Simulation summary

[PBEsol ΔSCF on r²SCAN+rVV10 geometries] adsorbate-free Co (0001) facet, surface Co atom (bonded to 9 Co, and to Al of the adsorbate; 0.1 Å above the adsorbate-free surface's top heavy atom; one of 2 alike) beside intact adsorbed AlEt3, surface coverage 1.19 nm⁻² (remark: its lab check passed, but had no case like this; partly dissociated, with a bond stretched by over 18%; its calibration, in a metal, may not carry over; at best metastable, as a reacted form is lower; about the mean of a spin-split line): Co 2p3/2 BE (vs. E_F, one-point calibration to experiment) = 778.21 eV